Calculated properties

GFN1-xTB (tight binding) gives triclinic YIn2Ga9N12 (space group P1) an ω_max(Γ) of the simulation cell of 544.2 1/cm and an energy of mixing ΔE_mix (reference states: InGa3N4 and YGa3N4, both in space group Pm) of -53.54 meV/atom.
HSE06@PBE gives 2H-aluminum phosphide(11-20) (d_slab = 11.6 Å) a computed electronic band gap of 2.56 eV. When bulk AlP (zincblende, F-43m) is measured, the band gap is 2.43 eV (300 K, indirect).
DFT-PBE gives a N-for-O substitution (next to 2 Hf) in trigonal Ba3Hf2SnO9 (space group P-3m1) (site fraction 1/18) a net μ_spin per cell of 1 μ_B and a maximum site-projected spin moment of 0.499 μ_B.
DFT-PBE predicts that C substituting for Si (next to 1 Co, 6 Ni and 6 Si) in CoNi3Si4 (space group R3) (1 in 16) has an energy of substitution of 3.76 eV.
DFT-PBEsol gives a neutral As-on-Ga antisite in monoclinic ordered Ga0.5Al0.5As (space group P2/m) (simulation box of 32 atoms) a mean radial shift ⟨Δr⟩ of the defect's first neighbours (negative if inward) of 0.098 Å and a largest atomic shift in the host crystal of 0.207 Å.
DFT-PBEsol predicts that a (110)-oriented film of titanium nitride (roughly 9 Å in thickness, outermost Ti sites occupied by Ta) has a density of states N(E) averaged over approximately EF ± 0.2 eV of 0.525 states/eV per atom and a maximum site-projected spin moment of 0.000 μ_B.
DFT (r2SCAN) gives trigonal PbSi5C6(10-10) (space group P31m) (d_slab = 14.4 Å) (remark: doubtful: it includes the strain energy of another functional's geometry) a γ_surf of 2.50 J/m^2.
DFT-PBE predicts that a free-standing 2D crystal of Hf2Zr2S4TeSe3 has a mean nearest-neighbor separation of 2.615 Å, a distance between the outermost atomic planes of 3.530 Å, a cell length a of 7.513 Å, a unit-cell parameter b of 12.97 Å, a mean interatomic distance between selenium and its 3 nearest neighbouring atoms of 2.689 Å and a mean interatomic distance between tellurium and its 3 nearest neighbouring atoms of 2.914 Å.